Calculated properties

With MACE-MPA-0 (machine-learned potential), we obtain for TiZrBa<sub>2</sub>S<sub>6</sub> (Fm-3m, cubic) a bulk modulus B of 63 GPa.
Calculations on Al<sub>3</sub>CdLa<sub>3</sub>Ge<sub>2</sub> (P-62m, hexagonal) with PET-MAD-S 1.6 (machine-learned potential) yield a bulk modulus B of 67 GPa.
Calculations on Al<sub>3</sub>GaAs<sub>2</sub>PSb (Pm, monoclinic) with PBEsol yield a bulk modulus B of 68 GPa.
Calculations on Rb<sub>2</sub>Sb<sub>2</sub>STe<sub>3</sub> (P1, triclinic) with PET-OMAD-S (machine-learned potential) yield a bulk modulus B of 12 GPa.
Calculations on ZnCd<sub>2</sub>MgTe<sub>4</sub> (Pmm2, orthorhombic) with PBEsol yield a bulk modulus B of 42 GPa.
With PET-OMAD-S (machine-learned potential), we obtain for TiNb2Mo5 (I4/mmm) a bulk modulus B of 208 GPa.
Calculations on In<sub>2</sub>Au<sub>2</sub>MgBa (P-3m1, trigonal) with HSE06 yield a bulk modulus B of 53 GPa.
With MACE-MPA-0 (machine-learned potential), we obtain for RhW<sub>4</sub> (I4/mmm, tetragonal) a bulk modulus B of 273 GPa.
Calculations on LaAlSeS (Pm) with HISS yield a bulk modulus B of 55 GPa.
Calculations on CuLaO<sub>2</sub> (P6<sub>3</sub>/mmc, hexagonal) with PBEsol yield a bulk modulus B of 110 GPa. In the lab, CuLaO2 (delafossite, rhombohedral, R-3m) shows a bulk modulus of 154 GPa (powder, high-pressure XRD).
Calculations on MgPt2Ga (I4/mmm) with PBEsol yield a bulk modulus B of 172 GPa.
Calculations on ZrSe (P4/nmm) with PET-OMAD-S (machine-learned potential) yield a bulk modulus B of 77 GPa.
Calculations on Cs3RbSe2 (P-4m2) with PBEsol yield a bulk modulus B of 14 GPa.
Calculations on B2Al3P2As3 (R3m) with PET-MAD-S 1.6 (machine-learned potential) yield a bulk modulus B of 91 GPa.
Calculations on Cu<sub>2</sub>CdSiSe<sub>4</sub> (I-42m, tetragonal) with MACE-MPA-0 (machine-learned potential) yield a bulk modulus B of 58 GPa.
With MACE-MPA-0 (machine-learned potential), we obtain for AgPd<sub>3</sub>Hf<sub>2</sub> (P4mm, tetragonal) a bulk modulus B of 153 GPa.
With PBEsol, we obtain for ScSbSe (P4/nmm, tetragonal) a bulk modulus B of 61 GPa.
With EAM (force field), we obtain for Pd<sub>5</sub>Mo (Cmmm, orthorhombic) a bulk modulus B of 160 GPa.
With PBEsol, we obtain for Cs<sub>4</sub>Si<sub>2</sub>AsP<sub>3</sub> (Cm, monoclinic) a bulk modulus B of 19 GPa.
Calculations on D022 Ni<sub>3</sub>Mo with r2SCAN yield a bulk modulus B of 255 GPa.
Calculations on PbSnSi<sub>6</sub> (P-42m, tetragonal) with PBEsol yield a bulk modulus B of 72 GPa.
With PET-OMat-S (machine-learned potential), we obtain for AuNi<sub>2</sub>Y<sub>3</sub> (P4/mmm, tetragonal) a bulk modulus B of 85 GPa.
Calculations on Ti<sub>2</sub>Hf<sub>2</sub>CN<sub>3</sub> (Pmm2, orthorhombic) with PET-OMat-S (machine-learned potential) yield a bulk modulus B of 254 GPa.
With PET-OMat-S (machine-learned potential), we obtain for NbMo2W (Ama2) a bulk modulus B of 231 GPa.
With PBEsol, we obtain for Ba<sub>4</sub>SbAs (Cmcm, orthorhombic) a bulk modulus B of 26 GPa.
Calculations on full-Heusler AuBa<sub>2</sub>Sb with PET-OMAD-S (machine-learned potential) yield a bulk modulus B of 35 GPa.
With PET-OMat-S (machine-learned potential), we obtain for LaAg4Al2 (I4/mmm) a bulk modulus B of 80 GPa.
Calculations on Al<sub>5</sub>ScN<sub>6</sub> (P3m1, trigonal) with PBEsol yield a bulk modulus B of 189 GPa.
Calculations on IrInS (Pmn21) with PET-OMat-S (machine-learned potential) yield a bulk modulus B of 100 GPa.
With PBEsol, we obtain for TlAuScLi (F-43m, cubic) a bulk modulus B of 88 GPa.
Calculations on Ir<sub>3</sub>PtGe<sub>2</sub>Si<sub>2</sub> (Amm2, orthorhombic) with PBEsol yield a bulk modulus B of 220 GPa.
With HISS, we obtain for BiCd<sub>2</sub>YO<sub>6</sub> (R3, rhombohedral) a bulk modulus B of 161 GPa.